DFT results

Fe3Al2Si3 [P-1, no. 2], Br replacing Si (6-fold site), on 1 of 12 sublattice sites by DFT-PBEsol → total spin magnetic moment of the cell 1 Bohr magnetons, highest spin magnetic moment among all atomic sites 0.686 Bohr magnetons
HfPt2S3Se3, As replacing S (site 2 of 3) in a sheet, on 1 of 9 sublattice sites by r2SCAN+rVV10 (remark: doubtful) → WF 5.82 eV
LaYIrGa(010) slab [Amm2, no. 38], film 8.3 angstroms in thickness by DFT-HSE06 → computed E_gap 0.00 eV
MgYCo3Cu [R3m, no. 160] by LAK (remark: doubtful: it includes the strain energy of another functional's geometry) → ΔE_f -0.09 eV atom⁻¹
CaCu2GeSe4(100) slab [I-42m, no. 121], film 12.2 angstroms in thickness by DFT-HSE06 → computed E_gap 1.89 eV
MoVS3Se [Pmm2, no. 25], neutral S on the Se site, pure-element reservoirs, 24-atom supercell by DFT (LDA) (remark: doubtful: it includes the strain energy of another functional's geometry) → formation energy -0.48 eV
Zr4Zn2In5 [P2/m, no. 10] by PET-OMat-S (machine-learned potential) → polycrystalline shear modulus in the Voigt-Reuss-Hill approximation 47.61 GPa, VRH Young's modulus 120.6 GPa, Poisson's ratio ν_H in the Hill approximation 0.267
Sn2F3Cl [P2_13, no. 198], neutral Sn monovacancy (site 1 of 2), pure-element reservoirs, 24-atom supercell by DFT-PBEsol → formation energy 2.27 eV
Ba2SnBi2 [Immm], (001) surface, 15.3 Å film by mBEEF → density of states N(E) averaged over approximately E_F ± 0.2 eV 0.615 states/eV per atom
Hf6Zr2CN7 [Pmmm, no. 47], neutral Hf monovacancy (site 1 of 4), 32 atoms/cell by DFT-r2SCAN → mean outward displacement of first-shell atoms from the defect site 0.089 angstrom, largest atomic shift in the host crystal 0.101 angstrom
BaAu2SnS4 [I222] by DFT-PBEsol → lowest optical phonon frequency at Γ (imaginary shown as negative) 38.34 cm-1
BaCu2O2 [I41/amd], As substituting for O, 1 in 12 by DFT-HSE06 (remark: doubtful: it includes the strain energy of another functional's geometry) → energy of substitution 3.99 eV
CsCaSbCl6(11-20) slab [P312, no. 149], film 14.0 angstroms in thickness by DFT-PBEsol → EA 3.45 eV
GaP(001) slab [P4_2/mnm, no. 136], film 5.8 angstroms in thickness by DFT-HSE06 → EA 4.48 eV; vs measured: GaP (F-43m): electron affinity = 4 eV (300 K)
Fe5Co6Si [Immm, no. 71] by DFT-r2SCAN → speed of sound (longitudinal, polycrystalline) 6.707 km s⁻¹, polycrystalline shear wave velocity 3.849 km s⁻¹, Debye temperature from elastic wave velocities 567.2 K
AgAl [P3m1] by HSEsol → density of states N(E) averaged over approximately E_F ± 0.4 eV 0.254 states/eV per atom
TiCo2Al(100) slab [Imm2, no. 44], film 9.2 angstroms in thickness by DFT-r2SCAN (remark: doubtful: it includes the strain energy of another functional's geometry) → E_surf 2.62 J m⁻²
ordered In0.75Ga0.25Te0.125Se0.875, Hg replacing In (site 3 of 6) in a sheet, on 1 of 12 sublattice sites by DFT-r2SCAN → total spin magnetic moment of the cell 1 Bohr magnetons, highest spin magnetic moment among all atomic sites 0.090 Bohr magnetons
magnetite (Fe3O4), P replacing O, 12.5% P doping by r2SCAN+SOC → density of states N(E) averaged over approximately E_F ± 0.4 eV 0.504 states/eV per atom, highest spin magnetic moment among all atomic sites 3.948 Bohr magnetons, maximum magnitude of the site-projected orbital moment 0.060 Bohr magnetons
hexagonal Pt2Si, Ni replacing Pt (11-fold site), 8.33% Ni doping by r2SCAN+SOC → density of states N(E) averaged over approximately E_F ± 0.4 eV 0.208 states/eV per atom
AgIn, (100) slab, thickness t ≈ 13 Å (ordered-cell indices) by DFT (LDA) → WF 4.27 eV
LiCa2NSe [P4/mmm, no. 123], neutral N monovacancy, 40 atoms/cell by DFT-HSE06 → computed width of the largest electronic gap close to E_F 0.954 eV, computed energy gap between occupied and unoccupied states 0.000 eV
Fe5Sb4 [I4/m], (110) surface, 13.1 Å film by PBEsol+DMFT → largest lasting magnetic moment of any d shell in the paramagnetic regime 1.658 Bohr magnetons, maximum equal-time d-shell moment 2.222 Bohr magnetons
Ba6Pt2Au [P-31m], (10-10) surface, 13.7 Å film by DFT-HSE06 → density of states N(E) averaged over approximately E_F ± 0.2 eV 0.675 states/eV per atom
β-Mn-type Mo3Al2C, Hg replacing Al, on 1 of 8 sublattice sites by optB86b-vdW (remark: doubtful: it includes the strain energy of another functional's geometry) → energy of substitution 1.02 eV
Li3PrSb2 [P-3m1] by LDA+U → magnetic moment 0.33 μB/atom
AgInZrTe3 [P2_1/m, no. 11] by DFT-r2SCAN → Debye temperature from elastic wave velocities 161.7 K
PdAu6 [P4/mmm, no. 123], neutral Pd self-interstitial, 28 atoms/cell by WC → density of states N(E) averaged over approximately E_F ± 0.4 eV 0.307 states/eV per atom
W2SnTeS3Se2, freestanding sheet by DFT-r2SCAN → average nearest-neighbour interatomic distance 2.497 angstrom, z_max − z_min of the atomic positions 3.802 angstrom, a-axis lattice constant 3.321 angstrom, unit cell dimension b 19.02 angstrom, mean bond length at the S site for 3-fold coordination 2.491 angstrom, mean bond length at the Te site for 3-fold coordination 3.032 angstrom
Sr2Zn3O5(010) slab [Immm, no. 71], film 6.3 angstroms in thickness by DFT-r2SCAN → VBM depth below vacuum 4.51 eV
MgIn2Se4 [I-4], Ge substituting for In (site 1 of 2), 1 in 10 by MACE-MPA-0 (machine-learned potential) → energy of substitution 0.99 eV
BaPdAlSi2(100) slab [I-4m2, no. 119], film 6.4 angstroms in thickness by DFT-r2SCAN → average nearest-neighbour interatomic distance 2.683 angstrom, vertical distance between the film's topmost and bottommost nuclei 4.905 angstrom, shortest interatomic distance 2.439 angstrom